First-principles data

## CuMgO2 (I41/amd)
r2SCAN meta-GGA results
formation energy per atom: -1.82 eV per atom

## Na2O4Pu (Pbam)
r2SCAN meta-GGA results
formation energy per atom: -2.46 eV per atom

## Ir2MoV (P4/mmm)
r2SCAN meta-GGA results
formation energy per atom: -0.42 eV per atom

## AgSe6Tl3Zr2 (C2/m)
r2SCAN+rVV10 results
formation energy per atom: -0.98 eV per atom